## SrMgPt₆O₈ in Pm3̄, cubic
MACE-MPA-0 (machine-learned potential) results
ΔE_f: -1.08 eV per atom

## W₂MoTaN₄ in P3m1, trigonal, [11̄00] axis strained uniaxially by -3.6%
DFT-PBEsol results
average transverse strain: 0.925 %

## MoSi₄C₅ in P3m1, trigonal, [112̄0] axis strained uniaxially by +0.8%
DFT-PBEsol results
average transverse strain: -0.174 %

## lithium orthotitanate (Li₄TiO₄) in Cmcm, orthorhombic, [001] axis strained uniaxially by -1%
DFT (LDA) results
remark: doubtful: the k-points may have missed a band edge, or a crossing of bands
m_e*: 4.73 m_0

## Sn₃SiO₈ in P2, monoclinic
MACE-MPA-0 (machine-learned potential) results
cell volume per atom: 11.1 Å³ per atom

## tungsten (W) in Im3̄m, cubic
DFT-PBE results
DOS within ~0.2 eV of E_F: 0.444 states/eV per atom
⟨v_F⟩: 8.226 10⁵ m/s

## Ti₂Ni in I4/mcm, tetragonal, same cell size and shape as Zr₂Ni
DFT (LDA) results
DOS within ~0.2 eV of E_F: 2.017 states/eV per atom

## fcc platinum, at 6 gigapascals
DFT-PBEsol results
unit cell dimension a: 3.891 Å
density ρ: 22.00 g/cm^3
mean distance to the closest neighbouring atom: 2.751 Å
shortest Pt–X distance (X in the first shell): 2.751 Å
longest Pt–X distance (X = first-shell neighbor): 2.751 Å
ΔV/V_0: -1.944 %
observed: Pt (cubic, Fm-3m) at ambient pressure: a = 3.924 Å, density 21450 kg/m³, or 21.45 g/cm³ (293 K)